Simulation summary

- CsRbSe5 (P212121, no. 19): r2SCAN+rVV10 bulk modulus 15 GPa
- NaAg2Te2 (P-3m1, no. 164): r2SCAN meta-GGA contrast of the reflectance between polarisations at 633 nm 7 points
- bismuth chromite (C2/c, no. 15): r2SCAN meta-GGA bulk modulus 142 GPa
- CaIrSi3 (I4mm, no. 107): G₀W₀@r2SCAN lifetime of electrons at 2 eV by G0W0 12.3 fs, inelastic mean free path of electrons at 2 eV by G0W0 9.4 nm, inelastic mean free path of electrons at 5 eV by G0W0 1.4 nm, lifetime of holes at 2 eV by G0W0 7.3 fs, inelastic mean free path of holes at 2 eV by G0W0 2.9 nm
- NdNiSb2 (P4/nmm, no. 129): r2SCAN meta-GGA (remark: 4f moments left out) net magnetic moment 0.0 μB/atom
- HfNi12Zn3 (Im-3m): r2SCAN meta-GGA bulk modulus 193 GPa
- Ga2TeSe2 (Cc, no. 9), (100) face: r2SCAN+rVV10 surface energy 0.5 J/m2
- brown phase BaNd2CuO5: r2SCAN+U+rVV10 (remark: 4f moments left out; the magnetic order is undecided) largest atomic moment 0.63 μB, magnetisation 0.09 T, lead of parallel spins over the best other order 0.0 meV per magnetic atom
- KZnSb (P-6m2, no. 187): r2SCAN meta-GGA density 3.97 g/cm³, energy above competing phases 12 meV/atom, cohesive energy 2.13 eV/atom
- Tl2Pt3SnS6 (P-3m1, no. 164): r2SCAN meta-GGA electronic permittivity 9.46, lowest optical vibration 42 cm⁻¹, highest vibration at Γ, with the longitudinal shift 342 cm⁻¹, largest principal refractive index 3.16, mean Born charge of Pt -0.40 e
- Sr3W2O9 (C2/c, no. 15): HSE06 hybrid DFT calculated least direct gap 4.45 eV, density 7.08 g/cm³, energy above competing phases 29 meV/atom
- InAsO3 (Pnma, no. 62), temperature: 300: Boltzmann equation in r2SCAN mean lattice thermal conductivity in r2SCAN at 300 K 8.14 W/(m K), lattice thermal conductivity in its worst direction at 300 K by the Boltzmann equation in r2SCAN 7.48 W/(m K), ratio of the best direction's lattice thermal conductivity to the worst's at 300 K by the Boltzmann equation in r2SCAN 1.15, mean width of the phonons, as a share of their frequency, at 300 K by the Boltzmann equation in r2SCAN 1.82 %, share of the lattice thermal conductivity that is tunnelling between modes at 300 K by the Boltzmann equation in r2SCAN 4.50 %
- Bi3InTa4O16 (P1): HSE06 hybrid DFT volume 13 Å³/atom
- chromium gallium carbide (P63/mmc, no. 194): r2SCAN meta-GGA root-mean-square Fermi velocity 2.72 10⁵ m/s, plasma frequency along a 2.86 eV, plasma frequency along b 2.86 eV, plasma frequency along c 1.32 eV
- GaAlAsP (R3m), temperature: 300: Boltzmann equation in the hybrid HSE06 mean lattice thermal conductivity at 300 K by the Boltzmann equation in HSE06 47.89 W/(m K), lattice thermal conductivity in its worst direction at 300 K by the Boltzmann equation in HSE06 39.36 W/(m K), ratio of the best direction's lattice thermal conductivity to the worst's at 300 K by the Boltzmann equation in HSE06 1.32, mean width of the phonons, as a share of their frequency, at 300 K by the Boltzmann equation in HSE06 0.37 %, share of the lattice thermal conductivity that is tunnelling between modes at 300 K by the Boltzmann equation in HSE06 0.20 %
- perovskite strontium ferrate(IV): r2SCAN meta-GGA formation energy -2.3 eV/atom
- Te2Se3Br (P-1, no. 2): r2SCAN+rVV10 calculated band gap 0.9 eV
- wurtzite zinc sulphide: r2SCAN meta-GGA formation energy -1.0 eV/atom; vs lab value: ZnS (phase not stated): formation enthalpy -205.98 kJ/mol (298.15 K)
- Y4ZnGa3 (Imm2): r2SCAN meta-GGA density 5.49 g/cm³, energy above competing phases 14 meV/atom, cohesive energy 3.97 eV/atom, states at Fermi level 0.58 per eV per atom
- Cu2HgGeTe3S (Cm, no. 8), (20-1) face: r2SCAN+rVV10 surface energy 0.5 J/m2
- CeNi2Al (P63/mmc, no. 194): r2SCAN meta-GGA bulk modulus 101 GPa
- ordered Hf0.5Zr0.5Se0.5S2.5 (Pm, no. 6): HSE06 hybrid DFT calculated least direct gap 1.85 eV
- ordered Mg0.2Hg0.8Te (I-4, no. 82): r2SCAN meta-GGA electronic permittivity by r2SCAN 11.58
- In2AlAs3 (I-4m2, no. 119), (116) face: r2SCAN meta-GGA surface energy 0.6 J/m2